First-principles data

SiI3OCH(CH2N(CH3)2)(CH3) on the Ni/Si-terminated (010) surface of NiSi (axes b < a < c) was studied in detailed balance with unit sticking on rev-vdW-DF2 (remark: this method missed its lab check on binding energies; the surface itself rearranges), where its log10 of the desorption rate constant in s⁻¹ (200 °C) equals 1.5, its log10 of the desorption rate constant in s⁻¹ (300 °C) equals 4.6 and its log10 of the desorption rate constant in s⁻¹ (400 °C) equals 6.8.
Al(CH3CH(CH2)CH3)3* on Al-terminated NiAl(100) was studied in detailed balance with unit sticking on r2SCAN+rVV10//rev-vdW-DF2 (remark: the same calculation in rev-vdW-DF2 missed its lab check on binding energies; some starts fell apart, so it may be short-lived), where its log10 of the desorption rate constant in s⁻¹ (200 °C) equals -1.2, its log10 of the desorption rate constant in s⁻¹ (300 °C) equals 2.4 and its log10 of the desorption rate constant in s⁻¹ (400 °C) equals 4.8.
CO/Ni2Al3(10-11) (Al-terminated) was studied in detailed balance with unit sticking on r2SCAN+rVV10//rev-vdW-DF2 (remark: the same calculation in rev-vdW-DF2 missed its lab check on binding energies), where its log10 of the desorption rate constant in s⁻¹ (200 °C) equals -0.2, its log10 of the desorption rate constant in s⁻¹ (300 °C) equals 2.7 and its log10 of the desorption rate constant in s⁻¹ (400 °C) equals 4.8.
Zr(CH3)2Cp2 adsorbed on Si-terminated ZrSi2(021) (axes c < a < b) was studied in detailed balance with unit sticking on r2SCAN+rVV10//rev-vdW-DF2 (remark: the same calculation in rev-vdW-DF2 missed its lab check on binding energies), where its log10 of the desorption rate constant in s⁻¹ (200 °C) equals 4.3, its log10 of the desorption rate constant in s⁻¹ (300 °C) equals 6.7 and its log10 of the desorption rate constant in s⁻¹ (400 °C) equals 8.4.